Calculated properties

Crystal; Space group; Case; Theory; Remark; Result
NaBiTi2O6; Imm2; -; PBEsol; -; volume 11.4 Å³ per atom
Pb3CdSn2Te6; Amm2; -; r2SCAN; -; computed band gap 0.00 eV
ordered Mg0.5Hg0.5Te0.5Se0.5; Cm; -; PBEsol; without LO-TO splitting; top optical phonon 275 cm⁻¹
Te2Se; P63mc; under 1.5 GPa; LDA; -; lowest optical phonon at the zone centre (negative if imaginary) 38.50 cm⁻¹